We ran PET-OMAD-S (machine-learned potential) on trigonal ordered Sn0.5Ge0.5 [P3m1, #156] (-1% biaxial strain in the (0001) plane) and found that its energy relative to the unstrained cell is 1.555 meV/atom and its mean in-plane stress, positive in tension is -0.883 GPa. We ran MACE-MPA-0+D3(BJ) (machine-learned potential) on WMoSe4 [Pmma] (+2% biaxial strain in the (100) plane, other dimensions held) and found that its energy relative to the unstrained cell is 12.13 meV/atom and its mean in-plane stress, positive in tension is 4.536 GPa. When wurtzite silicon carbide (-3% uniaxial strain along [1-100]) is calculated with GGA-PBE, the energy relative to the unstrained cell is 14.31 meV/atom and the uniaxial stress, positive in tension is -14.55 GPa. When monoclinic ordered Ta0.25Nb0.75P [C2, #5] (+3% biaxial strain in the (001) plane, other dimensions held) is calculated with GGA-PBEsol, the energy relative to the unstrained cell is 40.52 meV/atom and the mean in-plane stress, positive in tension is 13.00 GPa. We ran PET-OMAD-S (machine-learned potential) on Ba-122 (Ba122) (+2% biaxial strain in the (001) plane) and found that its energy relative to the unstrained cell is 6.949 meV/atom and its mean in-plane stress, positive in tension is 2.493 GPa. We ran GFN1-xTB (tight binding) on monoclinic Ge11 Si1 [Cm, #8] (+1% biaxial strain in the (010) plane, other dimensions held) and found that its energy relative to the unstrained cell is 2.416 meV/atom and its mean in-plane stress, positive in tension is 1.550 GPa. We ran CHGNet 0.3.0 (machine-learned potential) on μ-phase Ta7Fe6 (+1.6% biaxial strain in the (0001) plane) and found that its energy relative to the unstrained cell is 5.403 meV/atom and its mean in-plane stress, positive in tension is 3.846 GPa. When tetragonal Hf2 O8 Sc1 Ta1 [I-4, #82] (+3% biaxial strain in the (001) plane, other dimensions held) is calculated with PET-OMat-S (machine-learned potential), the energy relative to the unstrained cell is 28.92 meV/atom and the mean in-plane stress, positive in tension is 12.81 GPa. When rhombohedral Mn1 Te2 Zn1 [R-3m, #166] (+2.4% uniaxial strain along [0001]) is calculated with CHGNet 0.3.0 (machine-learned potential), the energy relative to the unstrained cell is 1.179 meV/atom and the uniaxial stress, positive in tension is 0.630 GPa. When K2NiF4-type distrontium ruthenate (+2.25% shear strain between [100] and [001]) is calculated with PET-OMat-S (machine-learned potential), the energy relative to the unstrained cell is 1.301 meV/atom and the shear stress is 1.346 GPa. We ran GGA-PBEsol on MgCdSe2 [R3m] (-1% biaxial strain in the (10-10) plane) and found that its energy relative to the unstrained cell is 1.138 meV/atom and its mean in-plane stress, positive in tension is -0.670 GPa. We ran LDA on titanium dioxide(B) (-1.5% biaxial strain in the (001) plane) and found that its energy relative to the unstrained cell is 6.643 meV/atom and its mean in-plane stress, positive in tension is -6.071 GPa. We ran PBE+D3(BJ) on rhombohedral Sb2 Se1 Te2 [R3m, #160] (+1% uniaxial strain along [11-20]) and found that its energy relative to the unstrained cell is 0.491 meV/atom and its uniaxial stress, positive in tension is 0.535 GPa. We ran PET-OMat-S (machine-learned potential) on a sheet of W2MoS4Se2 (+3% biaxial strain in its plane) and found that its energy relative to the unstrained cell is 24.57 meV/atom and its mean in-plane stress, positive in tension is 4.152 N/m. We ran MACE-MPA-0 (machine-learned potential) on InPS4 [I-4] (+1.5% biaxial strain in the (100) plane, other dimensions held) and found that its energy relative to the unstrained cell is 1.527 meV/atom and its mean in-plane stress, positive in tension is 0.619 GPa. When orthorhombic C1 N1 Nb2 [Imma, #74] (+1% uniaxial strain along [100]) is calculated with PET-OMat-S (machine-learned potential), the energy relative to the unstrained cell is 1.804 meV/atom and the uniaxial stress, positive in tension is 4.984 GPa. We ran GGA-PBEsol on a two-dimensional crystal of gallium selenide (+0.8% uniaxial strain along a shortest lattice vector) and found that its energy relative to the unstrained cell is 0.341 meV/atom and its uniaxial stress, positive in tension is 0.554 N/m. We ran SevenNet-0 (machine-learned potential) on a two-dimensional crystal of In4 S2 Se1 Te1 (+1% uniaxial strain in its plane, at right angles to a shortest lattice vector) and found that its energy relative to the unstrained cell is 0.399 meV/atom and its uniaxial stress, positive in tension is 0.358 N/m. When trigonal C6 Mo1 Nb3 Ta2 [P3m1, #156] (-3% biaxial strain in the (11-20) plane) is calculated with PET-OMat-S (machine-learned potential), the energy relative to the unstrained cell is 36.52 meV/atom and the mean in-plane stress, positive in tension is -17.88 GPa. When hexagonal Cr1 S4 V1 [P-6m2, #187] (+1.5% biaxial strain in the (0001) plane) is calculated with LDA (remark: doubtful), the energy relative to the unstrained cell is 5.674 meV/atom and the mean in-plane stress, positive in tension is 3.808 GPa. We ran GGA-PBEsol on tetragonal ordered Hf0.25Zr0.75O2 [P-4m2, #115] (-1.6% uniaxial strain along [001]) and found that its energy relative to the unstrained cell is 3.063 meV/atom and its uniaxial stress, positive in tension is -5.306 GPa. When rock-salt lanthanum nitride [Fm-3m, #225] (+1.5% shear strain between [110] and [001]) is calculated with GGA-PBEsol, the energy relative to the unstrained cell is 0.886 meV/atom and the shear stress is 1.053 GPa. We ran PBE+D3(BJ) on cubic Bi1 La4 Sb3 [Pm-3m, #221] (-2.25% uniaxial strain along [001], other dimensions held) and found that its energy relative to the unstrained cell is 7.977 meV/atom and its uniaxial stress, positive in tension is -3.617 GPa. We ran r²SCAN on a two-dimensional crystal of Ge1 S1 Sb2 Te3 (-3% uniaxial strain in its plane, at right angles to a shortest lattice vector) and found that its energy relative to the unstrained cell is 4.734 meV/atom and its uniaxial stress, positive in tension is -2.514 N/m.